Simulation summary

Task: estimate the rev-vdW-DF2 result for Al₃B₅N₈ (Imm2).
Answer: theoretical band-gap energy 2.3 eV

Task: estimate the DFT (PBEsol) result for MnTiSr₂O₆ (P4/mmm) (+2.4% uniaxial deformation along [110], cell otherwise fixed) (remark: not the ground state).
Answer: magnetization M 0.3 Bohr magnetons per atom

Task: estimate the DFT (r2SCAN) result for hafnium titanate (Cm) (+3% (010) biaxial strain).
Answer: unit-cell edge length a 13.12 angstrom, lattice parameter b 3.774 angstrom, c-axis lattice parameter 6.949 angstrom, volumetric mass density 5.866 g/cm³, nearest-neighbor distance averaged over all atoms 1.913 angstrom and minimum first-shell distance around O 1.749 angstrom
In the lab, unstrained HfTiO4 (Pbcn) shows a density of 7.21 g/cm³.

Task: estimate the PBE+D3(BJ) result for SbBiCl4I4 (Pmmm).
Answer: volumetric mass density 4.926 g/cm³, nearest-neighbor distance averaged over all atoms 2.736 angstrom, unit-cell edge length a 4.163 angstrom, lattice parameter b 8.875 angstrom, c-axis lattice parameter 8.942 angstrom and average Bi-site bond length (2 nearest neighbors) 2.677 angstrom